Computed values

HSE06 run on K adatom on a freestanding 1T-phase PtSe2 monolayer (remark: such sites, shapes and spins missed their lab check) finished: height of the K atom above the sheet's outer atomic plane (charge 0) = 2.53 Å, Bader charge of the K atom (charge 0) = 0.87 e, net spin moment (charge -1) = 0.0 μB, distance from the K atom to its nearest neighbour, Se (charge -1) = 3.22 Å, height of the K atom above the sheet's outer atomic plane (charge -1) = 2.47 Å, Bader charge of the K atom (charge -1) = 0.82 e